Computed values

Task: estimate the RPBE//r2SCAN+rVV10 result for the etch step *Zr + *OH + HCl(g) → *Zr-Cl + H2O(g) (HCl turning OH into H2O) on hydroxylated monoclinic ZrO2(001), with 7.5 bridging OH per nm² (computational cell spanning 1.07 nm² in the surface plane) (remark: not checked against measurements; a better way to the gas may need less; no saddle was found; the barrier from the intact adsorbed state is unknown).
Answer: overall barrier (largest rise from any state to a later one, desorption included) 0.27 eV

Q: What does r2SCAN+rVV10 give for the etch step *MoOF + *F → MoOF2(g) (the Mo is an adatom, and takes F from the terrace) on Mo(110) with its terrace covered by 3.6 F per nm² (simulation cell with a 1.12 nm² cross-section parallel to the surface) (remark: not checked against measurements; a higher saddle may lie on the way; a lower path may exist; the open-shell product is less sure)?
A: The overall barrier (largest rise from any state to a later one, desorption included) is 5.16 eV.

Task: estimate the RPBE//r2SCAN+rVV10 result for the ligand transfer F* + SOCl2 → Cl* + SOFCl, which hands Cl to a top Zn atom (originally bonded to 4 F and 1 O) on fluorinated (10-10) facet of wurtzite-phase ZnO carrying 11.9 F per square nanometre (simulation cell with a 1.34 nm² cross-section parallel to the surface) (remark: r2SCAN+rVV10 missed its lab check on barriers; the product has a lower form; the surface is metastable, as it has a lower form).
Answer: overall barrier (largest rise from any state to a later one, desorption included) 1.67 eV

Task: estimate the r2SCAN+rVV10 result for the ligand transfer F* + Si(CH3)4 → CH3* + SiF(CH3)3, which hands CH3 to a top Sc atom (originally bonded to 5 F) on ScF₃(100) surface at its five-coordinated site (simulation cell with a 1.62 nm² cross-section parallel to the surface) (remark: this method missed its lab check on barriers; the product has a lower form).
Answer: overall barrier (largest rise from any state to a later one, desorption included) 2.45 eV